K3SbBr2F6 (C2/m, no. 12) | r²SCAN | hole effective mass along the b axis 1.9 m0 | m*_h,∥c 7.4 m0
Al2InMg8 (Imm2, no. 44) | r²SCAN | mean net atomic charge of Mg from Bader analysis 1.30 e | mean net atomic charge of In from Bader analysis -3.22 e | mean net atomic charge of Al from Bader analysis -3.59 e
PuCr2Na3S6 (C2/m, no. 12) | r²SCAN | shortest Cr–S bond length 2.47 Å | shortest Na–S bond length 2.72 Å | shortest Pu–S bond length 2.73 Å
Cu6CmO8Cl (Fm-3m, no. 225) | r²SCAN | ΔE_f -1.21 eV atom⁻¹